crystal  space group  theory  mixing energy relative to CsRbCd2Sb2 and CsRbCd2As2 in the P4mm structure [meV/atom]
orthorhombic CsRbCd2SbAs  #44  r²SCAN+SOC  10.51